Computed values

Q: What does LAK on r²SCAN geometries give for an O atom (bonded to 3 Ga; 2.77 Å from the defect) at interstitial H (charge +1; as a hydroxyl; nearest metals Ga at 2.3 Å, Ga at 2.5 Å, Ga at 2.5 Å, Ga at 2.7 Å and Ga at 3.2 Å) in amorphous In-Ga oxide (In:Ga = 1:5) (remark: such values missed their lab check; a learned potential made the glass)?
A: The quadrupole coupling C_Q of ¹⁷O is 4.85 MHz.

Q: What does DFT-r2SCAN give for an O atom (bonded to 2 Ga and 1 Zn; 2.89 Å from the defect) at an O vacancy holding one H (charge -1; as H on metal; the missing O was bonded to 1 In, 1 Ga and 2 Zn; nearest metals Zn at 1.9 Å, Zn at 2.0 Å, Ga at 2.2 Å, In at 2.2 Å and Ga at 3.4 Å) in amorphous In-Ga-Zn oxide (In:Ga:Zn = 1:4:1) (remark: such values missed their lab check; a learned potential made the glass; metals trap two of the electrons, and in HSE06 such forms are almost never as stable as charge +1; includes a lasting rearrangement of the glass)?
A: The quadrupole coupling C_Q of ¹⁷O is 3.91 MHz and the field-gradient asymmetry η is 0.84.

Task: estimate the r²SCAN with semicore states result for an O atom (bonded to 2 Ga and 1 Zn at 1.82 to 1.92 Å) in a-GaZnO (Ga:Zn = 2:1) (pristine, quenched model 7) (remark: such values missed their lab check; a learned potential made the glass).
Answer: quadrupole coupling C_Q of ¹⁷O 5.02 MHz

Task: estimate the LAK on r²SCAN geometries result for an O atom (bonded to 3 Ga and 1 Zn; to 2 Ga and 1 Zn without the defect; 3.37 Å from the defect) at an O vacancy with one H 2.1 Å away (charge -1; as H on metal; the missing O was bonded to 3 Ga; the metals nearest to the vacant site are Ga at 1.5 Å, Ga at 1.7 Å, Ga at 2.5 Å, Ga at 3.5 Å and Zn at 3.5 Å) in amorphous Ga-Zn oxide (Ga:Zn = 5:1) (remark: such values missed their lab check; a learned potential made the glass; metals trap two of the electrons).
Answer: quadrupole coupling C_Q of ¹⁷O -2.70 MHz

Q: What does DFT-r2SCAN give for an O atom (bonded to 4 In; 3.42 Å from the defect) at interstitial H (charge -1; as a hydroxyl; nearest metals In at 2.4 Å, In at 2.7 Å, In at 2.7 Å, In at 2.8 Å and Zn at 2.8 Å) in a-InZnO (In:Zn = 2:1) (remark: such values missed their lab check; a learned potential made the glass; the structure isn't a minimum in HSE06; it may ionize in a larger cell; metals trap two of the electrons, and in HSE06 such forms are almost never as stable as charge +1)?
A: The quadrupole coupling C_Q of ¹⁷O is 3.19 MHz and the field-gradient asymmetry η is 0.33.

Task: estimate the r²SCAN with semicore states result for an O atom (bonded to 2 In and 1 Ga at 1.81 to 2.14 Å) in amorphous In-Ga-Zn oxide (In:Ga:Zn = 1:3:6) (defect-free, quenched sample 8) (remark: such values missed their lab check; a learned potential made the glass).
Answer: quadrupole coupling C_Q of ¹⁷O 3.94 MHz

Q: What does LAK on r²SCAN geometries give for an O atom (bonded to 1 Ga and 3 Zn; 3.14 Å from the defect) at an O vacancy holding two H (charge +2; as one H on metal and a hydroxyl; the missing O was bonded to 2 Ga and 1 Zn; nearest metals Ga at 1.8 Å, Zn at 2.2 Å, Ga at 2.9 Å, Zn at 3.1 Å and Ga at 3.2 Å) in a-GaZnO (Ga:Zn = 1:1) (remark: such values missed their lab check; a learned potential made the glass; the sign means little, as η is near 1)?
A: The quadrupole coupling C_Q of ¹⁷O is 1.84 MHz.

Task: estimate the LAK on r²SCAN geometries result for an O atom (bonded to 2 In and 2 Zn; 3.28 Å from the defect) at an O vacancy (charge 0; the missing O was bonded to 1 In, 1 Ga and 1 Zn; nearest metals Ga at 1.4 Å, Zn at 1.6 Å, In at 2.1 Å, Zn at 3.3 Å and Zn at 3.4 Å) in amorphous In-Ga-Zn oxide (In:Ga:Zn = 5:1:3) (remark: such values missed their lab check; a learned potential made the glass).
Answer: quadrupole coupling C_Q of ¹⁷O -1.17 MHz

Task: estimate the LAK on r²SCAN geometries result for an O atom (bonded to 3 In and 1 Zn; 3.25 Å from the defect) at interstitial H (charge -1; as H on metal; nearest metals Ga at 1.6 Å, In at 2.1 Å, In at 2.9 Å, Zn at 3.4 Å and Ga at 3.7 Å) in amorphous In-Ga-Zn oxide (In:Ga:Zn = 2:1:3) (remark: such values missed their lab check; a learned potential made the glass; usually not the lowest form at this charge; includes a lasting rearrangement of the glass; the sign means little, as η is near 1).
Answer: quadrupole coupling C_Q of ¹⁷O 3.79 MHz

Q: What does LAK on r²SCAN geometries give for an O atom (bonded to 3 In; 3.62 Å from the defect) at interstitial H (charge +1; as a hydroxyl; nearest metals In at 2.5 Å, In at 2.6 Å, In at 2.6 Å, In at 3.0 Å and In at 3.4 Å) in In₂O₃ (amorphous) (remark: such values missed their lab check; a learned potential made the glass)?
A: The quadrupole coupling C_Q of ¹⁷O is 4.44 MHz.

Task: estimate the DFT-r2SCAN result for an O atom (bonded to 3 In and 1 Ga; 3.21 Å from the defect) at an O vacancy (charge +2; the missing O was bonded to 3 In; nearest metals In at 2.4 Å, In at 2.6 Å, In at 2.8 Å, In at 2.8 Å and Ga at 2.9 Å) in a-InGaO (In:Ga = 3:1) (remark: such values missed their lab check; a learned potential made the glass).
Answer: quadrupole coupling C_Q of ¹⁷O -2.22 MHz and field-gradient asymmetry η 0.33

Task: estimate the DFT-r2SCAN result for an O atom (bonded to 4 In; 3.95 Å from the defect) at an O vacancy holding one H (charge +1; as H on metal; the missing O was bonded to 4 In; nearest metals In at 2.0 Å, In at 2.2 Å, In at 2.2 Å, In at 2.3 Å and Ga at 3.3 Å) in amorphous InGaZnO_x (In/Ga/Zn molar ratio 3/2/1) (remark: such values missed their lab check; a learned potential made the glass).
Answer: quadrupole coupling C_Q of ¹⁷O 2.69 MHz and field-gradient asymmetry η 0.85

Task: estimate the r²SCAN with semicore states result for an O atom (bonded to 3 Ga at 1.84 to 1.93 Å) (the higher in coupling of 2 such) in Ga₂O₃ (amorphous) (pristine, quenched model 7) (remark: such values missed their lab check; a learned potential made the glass).
Answer: quadrupole coupling C_Q of ¹⁷O 5.66 MHz

Q: What does HSE06 on r²SCAN geometries give for an O atom (bonded to 4 Zn; 3.21 Å from the defect) at an O vacancy holding one H (charge +1; as H on metal; the missing O was bonded to 2 In and 2 Zn; nearest metals Zn at 1.7 Å, In at 2.0 Å, In at 2.6 Å, Zn at 2.8 Å and Zn at 3.0 Å) in amorphous InGaZnO_x (In/Ga/Zn molar ratio 5/1/6) (remark: such values missed their lab check; a learned potential made the glass)?
A: The quadrupole coupling C_Q of ¹⁷O is 2.75 MHz.

Task: estimate the r²SCAN with semicore states result for an O atom (bonded to 1 In and 2 Zn at 1.92 to 2.07 Å) in amorphous In-Zn oxide (In:Zn = 1:1) (defect-free, quenched sample 7) (remark: such values missed their lab check; a learned potential made the glass).
Answer: quadrupole coupling C_Q of ¹⁷O 4.33 MHz

Task: estimate the LAK on r²SCAN geometries result for an O atom (bonded to 1 Ga and 3 Zn; 3.79 Å from the defect) at an O vacancy (charge 0; the missing O was bonded to 1 Ga and 3 Zn; nearest metals Zn at 1.4 Å, Zn at 1.8 Å, Zn at 1.8 Å, Ga at 3.2 Å and Zn at 3.2 Å) in a-GaZnO (Ga:Zn = 1:2) (remark: such values missed their lab check; a learned potential made the glass; includes a lasting rearrangement of the glass).
Answer: quadrupole coupling C_Q of ¹⁷O 3.13 MHz

Task: estimate the HSE06 on r²SCAN geometries result for an O atom (bonded to 2 In and 1 Ga; to 2 In and 2 Ga without the defect; 3.64 Å from the defect) at an O vacancy holding one H (charge -1; as H on metal; the missing O was bonded to 2 In and 2 Ga; nearest metals In at 1.9 Å, Ga at 2.1 Å, In at 2.2 Å, Ga at 2.3 Å and Ga at 3.4 Å) in a-InGaO (In:Ga = 2:1) (remark: such values missed their lab check; a learned potential made the glass; it may ionize in a larger cell; metals trap two of the electrons, and in HSE06 such forms are almost never as stable as charge +1; includes a lasting rearrangement of the glass).
Answer: quadrupole coupling C_Q of ¹⁷O 6.38 MHz

Q: What does r²SCAN with semicore states give for an O atom (bonded to 1 In and 2 Ga at 1.84 to 2.16 Å) (the lower in coupling of 2 such) in a-InGaO (In:Ga = 1:2) (pristine, quenched model 5) (remark: such values missed their lab check; a learned potential made the glass)?
A: The quadrupole coupling C_Q of ¹⁷O is 3.87 MHz.

Q: What does HSE06 on r²SCAN geometries give for an O atom (bonded to 1 In, 1 Ga and 2 Zn; to 1 Ga and 2 Zn without the defect; 3.94 Å from the defect) at interstitial H (charge -1; as H on metal; nearest metals Zn at 1.7 Å, Ga at 2.0 Å, Zn at 2.0 Å, Ga at 3.1 Å and Zn at 3.2 Å) in amorphous InGaZnO_x (In/Ga/Zn molar ratio 2/1/2) (remark: such values missed their lab check; a learned potential made the glass; usually not the lowest form at this charge)?
A: The quadrupole coupling C_Q of ¹⁷O is 1.78 MHz.

Q: What does LAK on r²SCAN geometries give for an O atom (bonded to 2 In, 1 Ga and 1 Zn at 1.92 to 2.36 Å) in amorphous InGaZnO_x (In/Ga/Zn molar ratio 2/3/1) (pristine, quenched model 6) (remark: such values missed their lab check; a learned potential made the glass; the sign means little, as η is near 1)?
A: The quadrupole coupling C_Q of ¹⁷O is 1.33 MHz.

Q: What does HSE06 on r²SCAN geometries give for an O atom (bonded to 3 In; 3.89 Å from the defect) at interstitial H (charge -1; as a hydroxyl; nearest metals Zn at 2.4 Å, In at 2.6 Å, In at 2.9 Å, In at 3.0 Å and In at 3.0 Å) in a-InZnO (In:Zn = 5:1) (remark: such values missed their lab check; a learned potential made the glass; the structure isn't a minimum in HSE06; it may ionize in a larger cell; metals trap two of the electrons, and in HSE06 such forms are almost never as stable as charge +1; includes a lasting rearrangement of the glass)?
A: The quadrupole coupling C_Q of ¹⁷O is 5.15 MHz.

Q: What does HSE06 on r²SCAN geometries give for an O atom (bonded to 2 In and 1 Ga; 3.35 Å from the defect) at an O vacancy holding one H (charge +1; as H on metal; the missing O was bonded to 2 In and 1 Ga; nearest metals Ga at 2.0 Å, In at 2.3 Å, In at 2.7 Å, Zn at 3.7 Å and Ga at 3.8 Å) in amorphous InGaZnO_x (In/Ga/Zn molar ratio 10/1/1) (remark: such values missed their lab check; a learned potential made the glass)?
A: The quadrupole coupling C_Q of ¹⁷O is 5.05 MHz.

Q: What does DFT-r2SCAN give for an O atom (bonded to 2 In, 1 Ga and 1 Zn; 2.54 Å from the defect) at an O vacancy with one H 2.2 Å away (charge -1; as H on metal; the missing O was bonded to 2 In and 1 Zn; the metals nearest to the vacant site are In at 1.6 Å, Zn at 1.7 Å, In at 2.4 Å, Ga at 3.3 Å and In at 3.5 Å) in amorphous In-Ga-Zn oxide (In:Ga:Zn = 3:1:1) (remark: such values missed their lab check; a learned potential made the glass; it may ionize in a larger cell; metals trap two of the electrons, and in HSE06 such forms are almost never as stable as charge +1)?
A: The quadrupole coupling C_Q of ¹⁷O is -3.35 MHz and the field-gradient asymmetry η is 0.53.

Q: What does DFT-r2SCAN give for an O atom (bonded to 4 Zn; 3.69 Å from the defect) at an O vacancy (charge 0; the missing O was bonded to 1 Ga and 2 Zn; nearest metals Zn at 1.6 Å, Zn at 1.6 Å, Ga at 1.6 Å, Zn at 3.2 Å and Zn at 3.4 Å) in a-GaZnO (Ga:Zn = 1:5) (remark: such values missed their lab check; a learned potential made the glass)?
A: The quadrupole coupling C_Q of ¹⁷O is 2.25 MHz and the field-gradient asymmetry η is 0.73.